Task: estimate the r²SCAN+rVV10 result for a surface Al atom (bonded to F and 3 N; 1.7 Å below the adsorbate-free surface's top heavy atom; one of 3 alike) beside intact adsorbed acetylacetone (enol) on (0001)-oriented AlN with three-quarters of a monolayer of fluorine atoms, referenced to the topmost aluminum layer (areal coverage of 1.00 per square nanometer) (remark: the slab has an unscreened polarization field; a bond of the surface opens).
Answer: d(Al–F) 1.66 angstrom, shortest Al–N bond length 1.90 angstrom and largest bond length d(Al–N) 1.91 angstrom